HSE06 run on LiBiSe2 in R-3m finished: theoretical E_gap = 1.54 eV
r²SCAN run on NbO in P4/m finished: theoretical E_gap = 0.00 eV [experiment: NbO (NaCl type, Pm-3m): band gap = 0 eV (a metal, no gap)]
r2SCAN+rVV10 run on monoclinic barium lanthanum niobium oxide BaLaNbO5 in P2_1/c finished: theoretical E_gap = 2.77 eV
r2SCAN+rVV10 run on triclinic lanthanum copper manganese oxide La2CuMnO6 in P-1 finished: theoretical E_gap = 0.09 eV
HSE06 run on monoclinic La5AsP3 in Cm finished: theoretical E_gap = 0.00 eV
HSE06 run on monoclinic Hg2S2O7 in P2 finished: theoretical E_gap = 4.31 eV
HSE06 run on orthorhombic Ba2Sb2O5 in Pnma finished: theoretical E_gap = 3.38 eV
r2SCAN+rVV10 run on rhombohedral titanium ruthenium sulfide TiRuS3 in R-3 finished: theoretical E_gap = 0.40 eV
r²SCAN run on spinel zinc indate finished: theoretical E_gap = 1.92 eV
HSE06 run on Mo2S7 in P3 finished: theoretical E_gap = 1.52 eV
HSE06 run on MgCrO4 in Cmcm finished: theoretical E_gap = 3.78 eV
r2SCAN+U run on tetragonal gold chromium fluoride AuCrF3 in P4/nmm finished: theoretical E_gap = 0.00 eV
r²SCAN run on YScVN3 in P3m1 finished: theoretical E_gap = 0.00 eV
HSE06 with spin-orbit coupling run on trigonal PbSiH3 in P-3m1 finished: theoretical E_gap = 0.98 eV
r2SCAN+U run on triclinic gallium molybdenum oxide Ga2MoO6 in P-1 finished: theoretical E_gap = 2.62 eV
r2SCAN+U run on triclinic erbium nickel scandium oxide ErNi2ScO5 in P-1 (remark: 4f levels left out) finished: theoretical E_gap = 3.60 eV
r2SCAN+rVV10 run on monoclinic Hf(CO3)2 (hafnium(IV) carbonate) in P2_1/c finished: theoretical E_gap = 4.35 eV
HSE06 run on AuHfTiO5 in Pbcn finished: theoretical E_gap = 2.79 eV
r²SCAN run on tetragonal lithium gold fluoride Li2AuF6 in P4_2/mnm finished: theoretical E_gap = 1.18 eV
HSE06 run on tetragonal barium indium fluoride Ba3In2F12 in P4/mbm finished: theoretical E_gap = 7.05 eV
r2SCAN+U run on tetragonal niobium molybdenum oxide NbMoO4 in I4_1md finished: theoretical E_gap = 1.58 eV
r2SCAN+rVV10 run on InZrSbO6 in P-31c finished: theoretical E_gap = 3.90 eV
r2SCAN+rVV10 run on triclinic iridium tantalum oxide IrTaO5 in P-1 (remark: without spin-orbit coupling) finished: theoretical E_gap = 0.13 eV
r²SCAN run on rhombohedral Sc2V6Ru16ZnGe3Sb4 in R-3m finished: theoretical E_gap = 0.12 eV
r2SCAN+rVV10 run on triclinic TaBF8 in P-1 finished: theoretical E_gap = 6.32 eV
r²SCAN run on rhombohedral Li2Sc3AsS4 in R-3m finished: theoretical E_gap = 0.36 eV
r²SCAN run on tetragonal indium germanide In2Ge in P-4m2 finished: theoretical E_gap = 0.00 eV
r2SCANh run on Gd2S3-type yttrium sesquioxide finished: theoretical E_gap = 4.13 eV [experiment: Y2O3 (Ia-3): band gap = 5.6 eV (approximate)]
HSE06 run on cubic SiO2 (silicon(IV) oxide) in I-43m finished: theoretical E_gap = 7.56 eV [experiment: SiO2 (amorphous, fused silica): band gap = 9.0 eV (298 K)]
HSE06 run on Mo2B2O9 in C2 finished: theoretical E_gap = 4.63 eV
r²SCAN run on orthorhombic tantalum vanadium germanide TaVGe2 in Pbam finished: theoretical E_gap = 0.00 eV
r2SCAN+rVV10 run on Mg3(PO4)2·8H2O in C2/c finished: theoretical E_gap = 5.68 eV